DFT results

compound & symmetry & theory & lowest Γ-point phonon frequency excluding acoustic modes (imaginary reported as negative) [cm-1] \\
\hline
β-tin selenide & - & rev-vdW-DF2 & -44.13 \\
In3P2As & I-4m2 & r2SCAN+D4 & 56.82 \\